First-principles data

Q: What does GGA-PBEsol give for tetragonal BaAgSeF [P4/nmm, no. 129] (+3% axial strain in the [100] direction) (remark: without LO-TO splitting)?
A: The ω_max(Γ) is 257 cm-1.

Q: What does EAM (force field) give for FeNi2Ag [R-3m] (remark: without LO-TO splitting)?
A: The ω_max(Γ) is 276 cm-1.